First-principles data

[DFT (r2SCAN)] added carbon atom in amorphous Ru37Ta37N26, average over structural realizations (remark: not checked against measurements; an unconverged hop may be higher; a cell of the glass isn't fully settled; the settled glass's own saddles weren't calculated, which makes the barrier unsure; a learned potential made the glass): ZPE correction to E_D = -0.02 eV